Calculated properties

CaF2-type NiSi2 / DFT-LDA / rigidity modulus 55 GPa / Young modulus 148 GPa
zinc-blende AlAs (F-43m) / DFT-LDA / rigidity modulus 41 GPa / Young modulus 105 GPa [lab value: shear modulus 44 GPa, Young's modulus 116 GPa]
InMo4O6 (No. 127) / r²SCAN / rigidity modulus 72 GPa / Young modulus 189 GPa
LaPd3In2 (No. 191) / r²SCAN / rigidity modulus 43 GPa / Young modulus 114 GPa
Ag2Al2Se3S (C2) / r²SCAN+rVV10 / rigidity modulus 18 GPa / Young modulus 49 GPa
Hf4O (Cmce) / r²SCAN+rVV10 / rigidity modulus 86 GPa / Young modulus 217 GPa
NiSnP (No. 14) / r²SCAN / rigidity modulus 59 GPa / Young modulus 152 GPa
RbPt5Ge2 (No. 123) / GGA-PBEsol / rigidity modulus 29 GPa / Young modulus 76 GPa